First-principles data

| Compound | Space group | System | Functional | Theoretical electronic gap between occupied and empty levels [eV] |
|---|---|---|---|---|
| In6AlSb7 | Imm2 | neutral Sb vacancy (site 1 of 4), 28-atom cell | HSE06 | 0.000 |